crystal & space group & system & theory & remark & result \\
\hline
Au & Fm-3m & substitutional Sb on the Au site at the 1/2⟨110⟩ 60° dislocation, Burgers vector b = 1/2⟨110⟩, ξ = ⟨110⟩, glide on (111), linear defect density of 1 per 8.7 Å & GGA-PBEsol & - & shortest interatomic distance to Sb at the core 2.83 Å; Loewdin partial charge of the antimony atom at the dislocation core -0.39 e; distance from the dislocation core center to the most stable site 5.2 Å; excess Voronoi volume of its most stable site in the clean dislocation core 4.1 % \\
wurtzite GaN & - & (Cd_{Ga}–Mn_{Ga}) defect complex, charge +1, spin 1, about Cs symmetry, nucleus: Ga with 4 N at 1.92 to 2.02 Å, 3.19 Å from the atom with the most spin, mean of 2 alike & DD-PBE0 on HSE06 geometries & - & ⁶⁹Ga quadrupole coupling constant 23.4 MHz; integrated spin magnetization in the atom's Voronoi volume 0.009 electrons \\
α-In2Se3-prototype monolayer AlInS2Se (top to bottom S-In-Se-Al-S) & - & AbCaB form (two octahedral metals, centred middle anion), relaxed in-plane lattice, vs. polar form with the bottom metal fourfold & r2SCAN+rVV10 & not checked against measurements & ΔE_tot w.r.t. the polar polymorph 89.61 meV per 5-atom cell \\
excess La atom in non-crystalline W36Si14N50 & - & largest-void insertion with ionic relaxation, mean of the per-site values & r²SCAN & this method missed its lab check; a learned potential made the glass; the glass settled further at some sites; single hops understate the barrier to diffusion & lowest barrier for a single hop 2.76 eV; saddle-point energy of the lowest-barrier hop relative to bulk La -0.04 eV \\
BN & F-43m & Co on B's site, net spin 1 μB at charge +1 and 2 μB at charge 0 & r²SCAN & such energies were too low in their lab check & E_em for electron capture at q = +1 (vertical, if radiative) 3.61 eV; vertical electron photoionization energy of the defect in charge state 0 4.50 eV; vertical optical emission energy, defect to valence band, charge 0 before capture 0.50 eV; vertical photoionization energy for hole emission from charge state +1 1.38 eV \\
zinc-blende ZnSe & - & (Al_{Zn}–N_{Se}) defect complex, charge 0, atom: Zn with 1 N at 2.02 Å and 3 Se at 2.53 to 2.55 Å, 2.0 Å from the defect & r²SCAN & - & net Bader charge on Zn in the ground state 0.92 e; change in Zn Bader charge relative to the perfect crystal 0.11 e \\
clean α-quartz SiO2(0001), reconstructed with Si–O–Si bridges & - & Hf atom (in Cl3Hf; bonded to 3 Cl, and to 3 O of the surface) of the adsorbed product of the step HfCl4 → HfCl3* + Cl*, 0.70 nm⁻² coverage & r2SCAN ΔSCF on r2SCAN+rVV10 geometries & its lab check passed, but had no case like this; its calibration, in a metal, may not carry over; the product may have lower forms; less sure for a transition metal in a compound & binding energy E_b of the hafnium 4f7/2 level with respect to the vacuum level of the surface without adsorbates (calibrated to one measured line) 23.05 eV \\
hydrogen-terminated germanium (110) with one Ge-H bond per top-layer atom & - & etch step (*Ge)(*GeH)GeI2 + HI(g) → (*Ge)GeI3 + *GeH2 (HI breaking the Ge-Ge chain bond; once the site has reacted with 1 HI), supercell cross-section 1.36 nm² & RPBE//r2SCAN+rVV10 & not checked against measurements & energy change on adsorption of the intact reactant (negative if bound) 0.09 eV \\
OH/NH-terminated β-Si3N4(0001) (6.0 OH/nm², 6.0 NH/nm²) & - & etch step (*N)2(*NH)Si(OH) + HF(g) + H2O(g) → (*N)(*NH)SiF(OH) + *NH + H2O(g) (HF breaking the Si-N back bond (to *N), with H2O as the proton's relay), supercell cross-section 1.50 nm² & r2SCAN+rVV10 & the surface is metastable, as it has a lower form & zero-point energy correction to the co-adsorption energy of the two reactant molecules 0.17 eV; ΔZPE of reaction (isolated reactants to isolated products) 0.11 eV \\
hydroxylated α-Al2O3(0001), with 15.3 bridging OH per nm² & - & surface O atom (bonded to 2 Al, and to Al of the adsorbate; accepting an H bond from O; level with the adsorbate-free surface's top heavy atom) beside the adsorbed product of the step O-AlH2(NEtMe2)* + H2O → O-AlH(OH)(NEtMe2)* + H2 (earlier: AlH3(NEtMe2) binds at O-H and loses H as H2), coverage 0.73 per nm² & r2SCAN on r2SCAN+rVV10 geometries & the product may have lower forms & O Bader charge (ground state) -1.64 e; QTAIM charge of O in the presence of the core hole, including the hole's charge -0.93 e \\
amorphous In-Zn-O with In:Zn = 5:1 & - & O atom (bonded to 4 In at 2.09 to 2.28 Å) (the lower in coupling of 2 such), quenched sample no. 5, free of defects & HSE06 on r2SCAN geometries & such values missed their lab check; a learned potential made the glass & nuclear quadrupole coupling constant C_Q of ¹⁷O 1.50 MHz \\
amorphous oxide with a metal composition of In:Ga:Zn = 3:2:1 & - & Ga atom (bonded to 4 O; 3.79 Å from the defect) at interstitial H (charge -1; as a hydroxyl; nearest metals Ga at 2.4 Å, In at 2.8 Å, In at 3.0 Å, In at 3.2 Å and Ga at 3.2 Å) & HSE06 on r2SCAN geometries & such values missed their lab check; a learned potential made the glass; it may ionize in a larger cell; metals trap two of the electrons, and in HSE06 such forms are almost never as stable as charge +1; includes a lasting rearrangement of the glass & ⁷¹Ga C_Q 18.4 MHz \\
ZrSi2 & Cmcm & Cu_{Si}, most favorable crystallographically distinct site & r²SCAN & not checked against measurements & Cu impurity formation energy, referenced to bulk Cu and bulk Si 0.03 eV \\
LaAlO3 in the amorphous state & - & reaction Al-O + H2S → Al-SH + H-O of one molecule with one Al-O bond, for cleavage of one typical Al–O bond of length 1.76 Å, Al center bound to 4 O, departing O bound to 2 Al and 1 La, angles at O of 120° and 134° to the bond & PBE0-D3(BJ) on r2SCAN+rVV10 geometries & a learned potential made the glass & calculated E_LUMO − E_HOMO at Γ for the starting cell without the molecule 5.87 eV \\
coherent epitaxial film of Al0.25Ga0.75N on the (0001) surface of GaN & - & N atom (bonded to 4 Ga at 1.98 to 2.13 Å and 1 Al at 2.21 Å; 4.9 Å from the defect's centre; 1.2 Å into the Al0.25Ga0.75N from the interface at the Ga face (0001) of GaN) at an N vacancy (charge +3; 6.1 Å into the Al0.25Ga0.75N from the interface at the Ga face (0001) of GaN) in a stack & r2SCAN ΔSCF on HSE06 geometries & atoms' shifts narrowly missed their lab check; one small model of the interface; the alloy is an ordered stand-in; includes this model's interface dipole & ΔBE(N 1s) vs. the interior average of defect-free GaN 1.19 eV \\
substitutional Si on the C site near the interface of SiO2 on the polar faces of 4H-SiC, model 3 & - & depth 3.0 Å in 4H-SiC from interface 2, C-face (000-1) 4H-SiC/SiO2, 4-fold Si-coordinated site & r²SCAN & one site in one model; one charge is only metastable; the same calculation in HSE06 missed its lab check & (0/-1) charge transition level above the VBM of 4H-SiC 2.68 eV \\